According to scalar-relativistic CCSD(T), a pair of neutral He and Ar atoms in vacuum (ΔE = E_pair − ΣE_atom, lowest electronic state identified) (remark: the same calculation in r2SCAN missed its lab check on noble gases' repulsion below 80 eV) has an interaction energy at a separation of 2 Å of 0.610 eV, an interaction energy at a separation of 2.2 Å of 0.274 eV, an interaction energy at a separation of 2.4 Å of 0.118 eV, an interaction energy at a separation of 2.6 Å of 0.047 eV and an interaction energy at a separation of 2.8 Å of 0.016 eV.
At the rev-vdW-DF2 level, Ta(CH3O)5 on the Al-terminated (110) surface of Al3Ta (remark: this method missed its lab check on binding energies; some starts fell apart, so it may be short-lived) shows a Gibbs free energy change on adsorption (harmonic) at 200 °C and 10 Pa of -1.73 eV, a Gibbs free energy change on adsorption (harmonic) at 300 °C and 10 Pa of -1.40 eV and a Gibbs free energy change on adsorption (harmonic) at 400 °C and 10 Pa of -1.07 eV.
At the optB88-vdW//rev-vdW-DF2 level, the reaction Al(CH3CH(CH2)CH3)2F* → Al(CH3CH(CH2)CH3)2* + F* on Al/Co-terminated CoAl(110) (remark: this method puts whole depositions too far uphill) shows an energy change of the surface reaction, each species adsorbed on its own of 0.51 eV.
At the r2SCAN+rVV10//rev-vdW-DF2 level, the (111) surface of ZrSi2 (Cmcm) (outer planes as cut: Si2/Si/Zr/Zr at depths of 0.0/0.8/0.9/1.7 Å, axes: 3.7 × 14.8 × 3.7 Å) (remark: not checked against measurements) shows a surface energy per unit area (at mid-range chemical potentials) of 1.9 J/m^2.